{"formula": "NaAgPbF6", "sg": "P42nm", "xc": "r2SCAN", "fluorine 2p occupation number per atom": 5.6, "VBM-referenced center of mass of the occupied F 2p partial DOS [eV]": -3.94}
{"formula": "ZnInSnCl5", "sg": "C2/c, No. 15", "xc": "r2SCAN+rVV10", "n-type DOS effective mass [m_e]": 5.3, "effective density of states at the conduction band edge at 300 K [per cm³]": 3e+20, "energy offset of the second conduction band from the first [eV]": 0.01, "hole eff. mass [m_e]": 2.1, "m_h* (DOS) [m_e]": 3.1, "effective valence band density of states (300 K) [per cm³]": 1.4e+20}
{"formula": "CaGdNi2Zn", "sg": "Imm2, No. 44", "xc": "r2SCAN", "ρλ along the worst axis [×10⁻¹⁶ Ω m²]": 52.7}
{"formula": "Ta5VMo6", "sg": "Immm, No. 71", "xc": "r2SCAN", "cell volume per atom [Å3/atom]": 16.3}
{"formula": "Mn2Pt5Ga", "sg": "Pbam, No. 55", "xc": "r2SCAN", "formation energy from the elements [eV per atom]": -0.66}
{"formula": "NbPt6Sn", "sg": "P4/mmm", "xc": "r2SCAN", "average imaginary part of the interband relative permittivity (800–2500 nm)": 34}
{"formula": "La5Ru2In", "sg": "I4/mcm, No. 140", "xc": "r2SCAN", "zz component of the Ru electric-field-gradient tensor in its principal axis system [×10²¹ V/m²]": -2.18, "EFG asymmetry parameter η at the Ru site": 0.89, "modulus of the ruthenium nuclear quadrupole coupling e²Qq/h [MHz]": 24.3, "highest Ru NQR frequency [MHz]": 6.54, "zz component of the In electric-field-gradient tensor in its principal axis system [×10²¹ V/m²]": -6.73, "EFG asymmetry parameter η at the In site": 0.00}
{"formula": "Ti2Sb", "sg": "I4/mmm", "xc": "r2SCAN", "magnetization M [Bohr magnetons per atom]": 0.00}